Simulation summary

As4 Ba2 Be2 Ce1 in C2/m by r²SCAN+rVV10 => electron effective mass 22.00 m_e
C3H9Cl2CuNO2 in P21/c by r²SCAN+rVV10 => electron effective mass 46.00 m_e
K2 Si1 Te4 Zn1 in I-42m by r²SCAN+rVV10 => electron effective mass 0.35 m_e
LiAt in P63mc by r²SCAN+rVV10 => electron effective mass 0.27 m_e
Li5SiN3 in C2/c by r2SCAN meta-GGA => electron effective mass 0.45 m_e
K3 O6 Rh1 Y2 in C2/m by r2SCAN meta-GGA => electron effective mass 5.10 m_e
C6H12N2S4 in C2/m by r²SCAN+rVV10 => electron effective mass 0.93 m_e
tin(II) chloride phosphate (Sn2(PO4)Cl) in Ama2 by r2SCAN meta-GGA => electron effective mass 0.62 m_e
At1 Li7 N2 in R3m by r2SCAN meta-GGA => electron effective mass 0.28 m_e
C10H8Br2CuN2 in C2/c by r²SCAN+rVV10 => electron effective mass 12.00 m_e
RbYPo2 in R-3m by r²SCAN+rVV10 => electron effective mass 0.50 m_e
Au2 Cl1 N3 Sr6 in P-3m1 by r2SCAN meta-GGA => electron effective mass 0.36 m_e
Cs3 Hf1 La3 S8 in R-3m by r²SCAN+rVV10 => electron effective mass 0.65 m_e
K2 N4 P1 Ta1 in I-4 by r2SCAN meta-GGA => electron effective mass 1.00 m_e
C5H5CuN4 in Pca21 by r²SCAN+rVV10 => electron effective mass 12.00 m_e
Ca1 Fe1 Mg14 O16 in P4/mmm by r²SCAN+U => electron effective mass 43.00 m_e
Mo1 O6 Sb1 Sr1 in P-31c by r²SCAN+U => electron effective mass 7.20 m_e
Cu1 Sc1 Se2 in C2/m by r2SCAN meta-GGA => electron effective mass 0.51 m_e
Cs4KNaSb2 in P-6m2 by r²SCAN+rVV10 => electron effective mass 0.21 m_e
H7 Mg2 Na1 Ru1 in P63/mmc by r2SCAN meta-GGA => electron effective mass 0.82 m_e
Bi1 Ga1 O3 in Cm by r2SCAN meta-GGA => electron effective mass 0.40 m_e
K2 Sb1 Sc1 Te4 in P2/m by r²SCAN+rVV10 => electron effective mass 0.42 m_e
F5 K1 Se1 in Pnma by r2SCAN meta-GGA => electron effective mass 1.20 m_e
Cs1 O6 Tl1 V2 in C2/c by r2SCAN meta-GGA => electron effective mass 5.50 m_e
Li5 Mn1 Ni4 O10 in P-1 by r²SCAN+U => electron effective mass 2.40 m_e
Ce1 Cs4 S8 Sm3 in R-3m by r²SCAN+rVV10 => electron effective mass 0.55 m_e
K2SeS5 in P1 by r²SCAN+rVV10 => electron effective mass 1.40 m_e
Au1 Ba1 Te3 Tm1 in Cmcm by r²SCAN+rVV10 => electron effective mass 0.65 m_e
Ag1 Cu2 Sb1 Se4 in I-42m by HSE06+SOC => electron effective mass 0.07 m_e
parakeldyshite (Na2ZrSi2O7) by r2SCAN meta-GGA => electron effective mass 0.83 m_e
C12H20 in P-1 by r²SCAN+rVV10 => electron effective mass 0.86 m_e
Ca1 O14 P4 V2 in P-1 by r²SCAN+U => electron effective mass 37.00 m_e